Simulation summary

GGA-PBEsol run on AuAs (space group P21/m), on the lattice of AuSb finished: electronic density of states near the Fermi level (within about 0.2 eV) = 0.444 states/eV per atom, ⟨vF⟩ = 6.851 10⁵ m/s
r²SCAN run on BaCuAs2 (space group Cmcm), -1.5% biaxial strain in the (001) plane finished: cell volume per atom = 22.4 A^3/atom